crystal & system & functional & remark & σ of the vertical level E − E$_V$ over sites, q = +2 → +1 [eV] & σ of the vertical level E − E$_V$ over sites, q = 0 → +1 [eV] \\
\hline
melt-quenched amorphous InGaZnO$_4$ & Se$_{In}$ defect & HSE06 & this method missed its lab check; a learned potential made the glass & 0.27 & 0.33 \\